When Ti4RhN3 [P63/mmc, No. 194] is calculated with DFT (r2SCAN), the signed distance to the hull of all other phases (positive above) is 71 meV/atom and the D(EF) is 0.44 per eV per atom. We ran r²SCAN+rVV10 on ReSeS [P-1] and found that its average volume per atom is 19.6 Å3/atom. We ran r²SCAN+rVV10 on Fe2SiO3Se [Cmcm, No. 63] and found that its density is 4.08 g/cm^3, its signed distance to the hull of all other phases (positive above) is 104 meV/atom and its cohesive energy (E_coh) is 5.44 eV per atom. When Ta3YN6 [P63/m, No. 176] is calculated with DFT (r2SCAN), the formation energy from the elements is -1.42 eV per atom.